DFT results

beta-Ga2O3 [C2/m], Ni on Ga's site, octahedral Ga site, charge +1, no free-carrier scattering, 1e20 defects/cm³, axes b < c < a | r2SCAN + T-matrix and Boltzmann transport (remark: this method missed its lab check on dopants that give free carriers; the defect's scattering is probably a little low; the change in the bonds probably reaches beyond the atoms calculated) | lattice thermal conductivity along the a axis at 300 K: 13.6 W/(m K) | lattice thermal conductivity along the b axis at 300 K: 21.6 W/(m K) | lattice thermal conductivity perpendicular to the ab plane at 300 K: 17.4 W/(m K)
beta-Si<sub>3</sub>N<sub>4</sub> [P6<sub>3</sub>/m], Hf-on-Si substitution, charge state -2, free-carrier scattering neglected, directionally averaged | r2SCAN + T-matrix and Boltzmann transport (remark: this method missed its lab check on dopants that give free carriers; the defect's scattering is probably a little low; rough, as it's largely extrapolated to long waves; this method makes the pure crystal's conductivity far too high) | κ<sub>ph</sub> (T = 300 K, n<sub>def</sub> = 1 × 10²¹ cm⁻³): 15.2 W/(m K)
ZnInGaO<sub>4</sub> [R3m], interstitial Si, ordered cell, q = +4, no phonon-electron scattering, n<sub>def</sub> = 1e20 cm⁻³, isotropic average | r2SCAN + T-matrix and Boltzmann transport (remark: this method missed its lab check on dopants that give free carriers; the defect's scattering is probably a little low; the real, disordered material conducts heat much less well; rough, as an atom is too loosely held to be harmonic; its structure depends on the supercell's size) | lattice thermal conductivity at 300 K with defect scattering from force-constant changes only (defect mass neglected): 9.76 W/(m K)
sapphire (Al<sub>2</sub>O<sub>3</sub>), interstitial F, charge state +1, free-carrier scattering neglected, defect concentration 1 × 10²⁰ cm⁻³, directionally averaged | PBEsol (partly with r2SCAN force constants) + T-matrix and Boltzmann transport (remark: the same calculation in r2SCAN missed its lab check on dopants that give free carriers; the defect's scattering is probably a little low; may not be converged in the phonon mesh) | lattice thermal conductivity at 300 K with defect scattering from force-constant changes only (defect mass neglected): 28.5 W/(m K)
4H-SiC [P6<sub>3</sub>mc], Y-on-Si substitution, 4H structure, k site of the Si sublattice, charge-neutral defect, 1 unpaired spin, mean over crystal directions | HSE06 (partly with r2SCAN force constants) + T-matrix and Boltzmann transport (remark: the same calculation in r2SCAN missed its lab check; leaves out scattering by the defect's spin or reorientation; rough, as it's largely extrapolated to long waves; rough, as its electronic state depends on the k-points) | κ<sub>ph</sub> (T = 300 K, n<sub>def</sub> = 1 × 10²¹ cm⁻³): 46.0 W/(m K)
ZnTe [F-43m], F on Te's site, charge +1, F relaxed off the site, no free-carrier scattering | r2SCAN + T-matrix and Boltzmann transport (remark: this method missed its lab check on dopants that give free carriers; the defect's scattering is probably a little low) | phonon thermal conductivity at 300 K and a defect density of 1 × 10¹⁷ cm⁻³: 18.0 W/(m K) | lattice thermal conductivity at 300 K for a defect concentration of 1 × 10¹⁸ cm⁻³: 17.5 W/(m K) | phononic thermal conductivity at 300 K with 1 × 10¹⁹ defects per cubic centimetre: 14.3 W/(m K) | phononic thermal conductivity at 300 K with 1 × 10²⁰ defects per cubic centimeter: 6.83 W/(m K) | κ<sub>ph</sub> (T = 300 K, n<sub>def</sub> = 1 × 10²¹ cm⁻³): 2.25 W/(m K)